formula & system & method & Br–F interatomic distance [Å] \\
\hline
gaseous BrF⁻ & doublet, anion of: bromine monofluoride & ωB97X-D3(BJ) & 2.286 \\